Calculated properties

Ag3Pt4W (I4/mmm) by hybrid DFT (HSE06) => electronic DOS in a window of about ±0.2 eV centered on the Fermi energy 0.336 states/eV per atom
BAl2N2As (P3m1) by DFT (r2SCAN) => ΔHf -1.02 eV per atom
NiIrFeNb (Pmmm), -3% isotropic strain within the (001) plane by TPSS => magnetization M 0.38 Bohr magnetons per atom
ZnAu2SiS2Te2 (C2) by WC (remark: doubtful: it includes the strain energy of another functional's geometry) => ΔHf -0.18 eV per atom
MnNiSrGe2 (I-4m2), -0.5% isotropic strain within the (110) plane by MACE-MPA-0 (machine-learned potential) => energy relative to the unstrained structure 0.370 meV per atom, average in-plane stress (σxx + σyy)/2 (tensile > 0) -0.637 GPa
γ-brass In4Cu9, under 5 GPa by hybrid DFT (HSE06) => electronic DOS in a window of about ±0.4 eV centered on the Fermi energy 0.131 states/eV per atom
AgBaF6 (C2/m) by OFR2 => ΔHf -2.07 eV per atom
ordered In2S1.5SeTe0.5 (Cm) by rev-vdW-DF2 => electronic DOS in a window of about ±0.2 eV centered on the Fermi energy 0.141 states/eV per atom
ordered PdTe0.5Se1.5 (Pc), +1.5% isotropic strain within the (010) plane by DFT (r2SCAN) => electronic DOS in a window of about ±0.4 eV centered on the Fermi energy 0.557 states/eV per atom
Al4Cu2Rh (Cmmm), under biaxial strain of +2% in the (001) plane, other dimensions fixed by DFT (PBEsol) (remark: doubtful) => energy relative to the unstrained structure 11.28 meV per atom
Sn3SSeTe (C2), C2 order with 71% unlike pairs by DFT (r2SCAN) => density 5.686 g/cm³, ⟨dNN⟩ 2.812 Å, lattice parameter a 7.396 Å, b-axis length 13.44 Å, cell length c 7.475 Å, interaxial angle β in the conventional cell 110.8 deg
ordered MgS0.25Se0.75 (Pmm2) by TASK => calculated direct band gap 4.949 eV
GaRhRuMn (R3m), under 12 GPa by DFT (PBEsol) => calculated band gap Eg 0.00 eV
KRhCl6 (R-3) by DFT (PBEsol) => V/N 22.9 Å^3/atom
SnNbPb2O6 (P4/mmm) by hybrid DFT (HSE06) (remark: doubtful) => electronic DOS in a window of about ±0.2 eV centered on the Fermi energy 0.252 states/eV per atom
W3SSe5 (Cm) by r²SCAN+D3(BJ) (remark: doubtful) => effective mass of electrons 0.53 m_e
CoFe3 (Immm) by MEAM (force field) => V/N 11.6 Å^3/atom
Ni3CoTa4Si4 (Pmm2) by hybrid DFT (HSE06) => calculated band gap Eg 0.00 eV
Sn3MgN (Pm-3m) by MS0 => ΔHf 0.47 eV per atom
SnCdPb2Te4 (R3m), -1.5% strain applied along the [0001] axis by GW (G0W0@PBE) => calculated band gap Eg 0.43 eV
NbTa4CrB6 (P2/m) by MACE-MPA-0 (machine-learned potential) => B0 296 GPa
TiPt4SSe9 (P3m1) by rev-vdW-DF2 => ΔHf -0.54 eV per atom
Ag5Mg3 (C2/m), on the lattice of Ag5Ga3 by DFT (r2SCAN) => ⟨dNN⟩ 2.822 Å, mean distance between the magnesium site and the 12 closest atoms 2.879 Å
ordered BiSbS0.5Te2.5 (R3m), +2% strain applied along the [11-20] axis by PET-OMat-S+D3(BJ) (machine-learned potential) => V/N 31.6 Å^3/atom
ZrLiCsF6 (P312), -1.5% isotropic strain within the (0001) plane by revTPSS => calculated band gap Eg 7.28 eV
HfZr3Co2 (Fd-3m) by DFT (PBE) => lattice parameter a 12.12 Å
TaWMo2Co12 (P-6m2), -2% biaxial strain in the (0001) plane by DFT (r2SCAN) => relative change in the (0001) interplanar spacing 1.675 %
ordered TiRhSb0.75As0.25 (P-43m) by hybrid DFT (HSE06) => ΔHf -1.09 eV per atom
Pd5Co (R32), -1% isotropic strain within the (0001) plane by TASK => electronic DOS in a window of about ±0.2 eV centered on the Fermi energy 0.994 states/eV per atom, spin polarization P close to the Fermi level -72.89 %, maximum spin magnetic moment on a single atom 2.386 μ_B
Al2ZnTa (P4/mmm) by hybrid DFT (HSE06) (remark: doubtful: it includes the strain energy of another functional's geometry) => ΔHf -0.20 eV per atom
Ni8Ir (I4/mmm) by optB88-vdW => electronic DOS in a window of about ±0.2 eV centered on the Fermi energy 1.549 states/eV per atom, spin polarization P close to the Fermi level -58.30 %, maximum spin magnetic moment on a single atom 0.652 μ_B
BiPTe3 (R3m) by HSE06+D3 => calculated band gap Eg 0.58 eV